According to r2SCAN+rVV10, Fd-3m NdMg2(111) on F-43m BAs(111)A, fit 3 has a minimum atom–atom distance between film and substrate of 2.54 angstrom and an interfacial dipole of -0.615 eV.

According to r2SCAN+rVV10, CoNb8Si3 in P4/mcc (partner: Cu(111)) has a r2SCAN+rVV10 work of adhesion Wad with Cu(111) of 4.16 J/m^2 and a Wad/W_coh with Cu(111) (r²SCAN+rVV10) of 1.12.

At the DFT (r2SCAN) level, Ag/a-HfSiO4 (remark: a learned potential made the glass) shows a vacuum work function of the electrode cleaved from the insulator of 4.00 eV and a work of separation W_sep without relaxation of 0.303 J/m^2.

According to r2SCAN+rVV10, the Pm-3m Fe4N(110)/P-4m2 CdZnTe2(100) [zincblende (110)] interface (remark: this method failed a lab check: work of separation) has a work of separation W_sep of 1.91 J/m^2.